Calculated properties

V_O-v_O in o-HfO2 (Pca21, no. 29) (charge -1, spin 1/2, on the O site with 4 Hf at a mean 2.18 Å and the O site with 4 Hf at a mean 2.18 Å, about C1 symmetry, nucleus: O with 3 Hf at 2.02 to 2.16 Å, 3.59 Å from the atom with the most spin) was studied in HSE06 (remark: this charge is never the stable one; the electron may be partly the host's own), where its ¹⁷O principal hyperfine coupling constant (smallest in magnitude) equals -9.31 MHz, its ¹⁷O HFC principal value Aii (second largest in magnitude) equals -9.39 MHz, its principal component of A(¹⁷O) with the largest absolute value equals -18.3 MHz and its core spin-polarisation contribution to A_iso(¹⁷O) equals 2.09 MHz.

A vacancy of Si next to interstitial H in alpha-quartz SiO2 (P3221) (charge +1, spin 1, about C1 symmetry, nucleus: O with 1 O at 1.21 Å, part of the defect, 1.21 Å from the atom with the most spin) was studied in HSE06, where its ¹⁷O principal hyperfine coupling constant (smallest in magnitude) equals 54.8 MHz, its ¹⁷O HFC principal value Aii (second largest in magnitude) equals -78.6 MHz, its principal component of A(¹⁷O) with the largest absolute value equals -81.5 MHz and its core spin-polarisation contribution to A_iso(¹⁷O) equals 72.7 MHz.